We ran evGW0@r2SCAN on a neutral Pt(Zr) center in PtZrSSe3 (Pm) (24-atom supercell) and found that its computed widest gap near the Fermi level is 1.038 eV and its computed gap between filled and empty levels is 1.038 eV.
We ran hybrid DFT (HSE06) on Rh substituting for Ta in LaTaO4 (Cmc21) (25% Rh) and found that its computed widest gap near the Fermi level is 2.020 eV, its computed gap between filled and empty levels is 2.020 eV, its net spin moment of the cell is 2 μB and its largest spin moment on one atom is 0.961 μB.
When HgAuRbS2 (P-1) is calculated with hybrid DFT (HSE06), the computed widest gap near the Fermi level is 2.382 eV and the computed gap between filled and empty levels is 2.382 eV.
We ran DFT (r2SCAN) on a Sn(Ni) center in ilmenite-type TiNiO3 (25% Sn-doped) (remark: not the ground state) and found that its computed widest gap near the Fermi level is 1.036 eV and its computed gap between filled and empty levels is 1.036 eV.
We ran BEEF-vdW on a neutral V(Ba) center (site 1 of 2) in NiBa3Sb2O9 (P-3m1) (30-atom supercell) and found that its computed widest gap near the Fermi level is 0.260 eV and its computed gap between filled and empty levels is 0.000 eV.
When Cu2Al2Se3Te (C2) is calculated with DFT (PBEsol), the computed widest gap near the Fermi level is 0.850 eV and the computed gap between filled and empty levels is 0.850 eV.
When a neutral S vacancy (site 5 of 8) in CaSb2S4 (P1) (28-atom cell) is calculated with DD-r2SCANH, the computed widest gap near the Fermi level is 2.067 eV and the computed gap between filled and empty levels is 2.067 eV.
We ran hybrid DFT (HSE06) on a neutral V(O) center (3-fold site) in Al3PO7 (R3m) (33-atom supercell) and found that its computed widest gap near the Fermi level is 5.097 eV and its computed gap between filled and empty levels is 5.097 eV.